{"formula": "OH-terminated α-cristobalite SiO2(101) bearing 4.9 single Si–OH groups per square nanometer", "case": "N atom (in C8H21HfN2; bonded to 2 C and Hf; one of 2 alike) of the adsorbed product of the step O-Hf(NEt2)3* → O-HfH(NEt2)2* + EtN=CHMe (earlier: Hf(NEt2)4 binds at O-H and loses NEt2 as HNEt2), 0.61 nm⁻² coverage", "xc": "HSE06 ΔSCF on r2SCAN+rVV10 geometries", "remark": "not checked against measurements; the product may have lower forms", "core-level N 1s binding-energy shift (relative to N bonded to 2 C and Hf in gaseous Hf(NEt2)4) [eV]": 0.08}
{"formula": "wurtzite AlN", "sg": "P63mc", "case": "Ge on Al's site next to Li on Al's site, charge -1, atom: N with 1 Ge at 1.82 Å, 2 Al at 1.85 Å and 1 Li at 2.06 Å, 1.8 Å from the defect", "xc": "HSE06 ΔSCF on r2SCAN geometries", "remark": "such values missed their lab check", "core-level N 1s binding-energy shift (relative to the perfect crystal) [eV]": -0.71}